Computed values

r²SCAN with half a core hole run on amorphous In-Ga-Zn oxide (In:Ga:Zn = 1:1:4), O atom (neighbours Zn at 1.92 Å (which has 4 O), Zn at 1.95 Å (4 O), In at 2.15 Å (6 O); 2.3 Å from the defect) at an O vacancy (charge +2; the missing O was bonded to 2 In, 1 Ga and 1 Zn; nearest metals In at 1.9 Å, Zn at 2.0 Å, Ga at 2.4 Å, In at 2.6 Å and Zn at 3.2 Å), 1 eV broadening, energy scale calibrated to ZnO's measured peak (remark: such values missed their lab check; a learned potential made the glass) finished: onset of the O K-edge absorption (where the cross-section reaches 0.25 Mb) = 531.33 eV, centroid of the O K-edge absorption (over 528 to 548 eV) = 538.46 eV, peak energy of the O K-edge absorption (1st of 2 peaks) = 533.5 eV, peak energy of the O K-edge absorption (2nd of 2 peaks) = 541.3 eV
DFT (PBEsol) run on Ruddlesden-Popper phase Sr5Ti4O13, (001) film at +0.5% biaxial strain, space group Cc, the ideal Ruddlesden-Popper cell's axes a ≤ b, single domain at 0 K and fixed strain (remark: the same calculation in r2SCAN+rVV10 missed its lab check; functionals disagree on whether it's polar; the cell is polar, so this may be a frozen ferroelectric's response) finished: lowest principal static permittivity = 47.1, middle principal static permittivity = 256, highest principal static permittivity = 402
r²SCAN+rVV10 run on clean W(110) surface after uptake of 7.1 O atoms/nm², reaction O(g) → O(surface), 0.85 nm² supercell (remark: this method missed its lab check) finished: mean reaction energy (from zero up to this coverage) = -7.36 eV
transition-state theory on r²SCAN+rVV10 run on Ru(0001) (clean surface), bis(ethylcyclopentadienyl)ruthenium adsorbed on a full inhibitor layer of ethanethiol (bound by EtSH → C2H5S* + ½ H2; 6.3 per nm²), surface cell area 1.57 nm² (remark: not checked against measurements; with estimated vibrations) finished: Arrhenius activation energy of molecular desorption (250 °C) = 0.60 eV, log10 of the prefactor of molecular desorption in s⁻¹ (250 °C) = 18.2, log10 of the rate constant of molecular desorption in s⁻¹ (150 °C) = 11.1, log10 of the rate constant of molecular desorption in s⁻¹ (250 °C) = 12.5
DD-r²SCAN run on monoclinic HfO2, tellurium-for-oxygen substitution (Te_O), O site with 3 Hf ligands, mean bond length 2.08 Å, net spin moment 1 μB when the charge is +3 and 0 μB when it is +2, metastable geometry at charge +3 (remark: it has rearranged away from the named sites; one charge is never the lowest (negative U); the host also self-traps holes; such values missed their lab check) finished: vertical emission energy if radiative (hole capture at charge +2) = 1.31 eV, vertical photoionization energy (hole release from charge +3) = 3.34 eV
r2SCAN meta-GGA run on ZrB2 [P6/mmm, hexagonal], AlB2-type phase, under pure shear stress on (11-22) along [-1-123] finished: distance between the Zr-B neighbours that the load stretches most (at 0% shear strain) = 2.549 Å, distance between the Zr-B neighbours that the load stretches most (at 1.4% shear strain) = 2.554 Å, distance between the Zr-B neighbours that the load stretches most (at 3.5% shear strain) = 2.563 Å, distance between the Zr-B neighbours that the load stretches most (at 7% shear strain) = 2.582 Å, distance between the Zr-B neighbours that the load stretches most (at 10.5% shear strain) = 2.605 Å, distance between the Zr-B neighbours that the load stretches most (at 14% shear strain) = 2.634 Å
scalar-relativistic r²SCAN run on isolated system of one neutral arsenic atom and one neutral zirconium atom, Zr → As (at rest), vs. E_lab, classical scattering on the repulsive part of V(r), lowest state found (remark: not checked against measurements) finished: nuclear stopping cross section (at 222 eV) = 496 eV Å², nuclear stopping cross section (at 665 eV) = 915 eV Å², nuclear stopping cross section (at 2218 eV) = 1620 eV Å², nuclear stopping cross section (at 6653 eV) = 2600 eV Å²
RPBE//rev-vdW-DF2 run on the reaction Mo(N(CH3)2)3* → Mo(N(CH3)2)2* + N(CH3)2* on Si-terminated Mo3Si(110) finished: activation barrier from the adsorbed reactant = 0.30 eV
DFT (PBEsol) run on perovskite CaTiO3 with 1 Ti replaced by Zr in a supercell of 8 formula units, stress-free, space group P1, pseudocubic axes a ≤ b ≤ c, single domain at 0 K and fixed strain (remark: the same calculation in r2SCAN+rVV10 missed its lab check; seems to include a switch that may be irreversible; the cell is polar, so this may be a frozen ferroelectric's response; r2SCAN+rVV10 overestimates undoped CaTiO3's permittivity) finished: permittivity between fields of ±1 MV/cm (along a) = 180, polarization induced by 1 MV/cm (along a, in the stiffer sense) = 15.27 μC/cm², energy density stored at 1 MV/cm (along a, in the stiffer sense) = 5.68 J/cm³, polarization induced by 1 MV/cm (along a, in the softer sense) = 16.40 μC/cm², energy density stored at 1 MV/cm (along a, in the softer sense) = 5.82 J/cm³
r²SCAN + a Boltzmann size-effect model run on CaZn5 [P6/mmm], (0001) top surface, current in that plane and perpendicular to [11-20], single crystal with fully diffuse surfaces (remark: not checked against measurements; its bulk resistivity comes from a calculation that missed its lab check) finished: square-wire resistivity at 295 K (5 nm wide) = 37.7 μΩ cm, square-wire resistivity at 295 K (10 nm wide) = 25.4 μΩ cm, square-wire resistivity at 295 K (20 nm wide) = 19.4 μΩ cm
HSE06-D3(BJ)//r²SCAN+rVV10 with a ωB97M-V cluster correction run on amorphous SiO2 with 4.1 F per nm², etch step (*O)2SiF2 + HF(g) → (*O)SiF3 + *OH (HF breaking the Si-O back bond), at the Si that starts bonded to F at 1.56, F at 1.58, O at 1.60 and O at 1.61 Å, whose 1.61 Å bond breaks, 1.45 nm² cell (remark: r2SCAN+rVV10 missed its lab check on barriers; one patch of a glass that a learned potential made; one site of one small amorphous model; the surface is metastable, as it has a lower form) finished: activation barrier (from the adsorbed state) = 1.07 eV, transition-state energy (relative to the separated reactants) = 0.85 eV, reverse barrier = 1.19 eV, overall barrier (largest rise from any state to a later one) = 1.07 eV
r²SCAN+rVV10 run on a free-standing (10-10) film of 12 cation layers cut from α (corundum, R-3c) Al2O3, indexed on a 4.8 × 4.8 × 13.0 Å cell, at +2% biaxial strain, bare (remark: not checked against measurements) finished: mean bond length of O bound to 2 cations (at the surface) = 1.74 Å, mean Bader charge of O bound to 2 cations (at the surface) = -1.62 e, mean bond length of O bound to 3 cations (at the surface) = 1.87 Å, mean Bader charge of O bound to 3 cations (at the surface) = -1.64 e, mean bond length of O bound to 4 cations (at the surface) = 1.91 Å, mean Bader charge of O bound to 4 cations (at the surface) = -1.69 e
r²SCAN-D4//ωB97X-D3(BJ) run on the gas-phase dissociative ionization e⁻ + SiH2(iBu) → SiH(iBu)⁺ + H + 2 e⁻ (remark: not checked against measurements) finished: thermochemical threshold energy at 0 K = 10.60 eV
B2GP-PLYP-D3(BJ)//ωB97X-D3(BJ) run on the gas-phase ion-pair formation e⁻ + Zn(OMe)2 → Zn(OMe)⁻ + OCH3⁺ (rearranged) + e⁻ (remark: not checked against measurements) finished: thermochemical threshold energy at 0 K = 9.10 eV
HSE06 hybrid DFT run on monoclinic P21/c phase of ZrO2 with 3.12 cat.% Si and an uncompensated O-vacancy site fraction of 1.56%, zero stress, one Zr31SiO63 special quasirandom structure (SQS) (remark: not checked against measurements) finished: theoretical band gap (counting any defect levels) = 2.03 eV
HSE06 hybrid DFT run on Al2O3 on cation-terminated In0.5Ga0.5As(001), Al atom (bonded to 5 O at 1.87 to 1.97 Å; 4.5 Å into the amorphous Al2O3 from the interface) in a stack (remark: one small model of the interface; the alloy is an ordered stand-in) finished: intrinsic-atomic-orbital (IAO) charge of Al (ground state) = 1.33 e